Within r²SCAN+rVV10, the reaction B(C2H5)3(g) → B(C2H5)2* + C2H5* (dissociative adsorption; B(C2H5)2 goes to the N rest atom and C2H5 to the Al adatom) at an adatom and the nearest rest atom (bare Al and bare N) on clean Al-adatom AlN(000-1)-(2×2) surface (1.00 nm² supercell) is found to have a q_B(reacting N, TS) of -2.43 e, a q_B(reacting Al, TS) of 2.38 e, a q_B(reacting B, TS) of 1.91 e and a q_B(reacting C, TS) of -0.70 e.
Within r²SCAN+rVV10, the reaction GaCH3(g) + H* → GaH(CH3)* (insertion in a surface bond) at a surface N atom on H-covered InN(000-1) (H on three top atoms in four, 1.30 nm² cell) is found to have a q_B(reacting N, TS) of -1.41 e, a q_B(reacting H, TS) of -0.03 e and a q_B(reacting Ga, TS) of 0.95 e.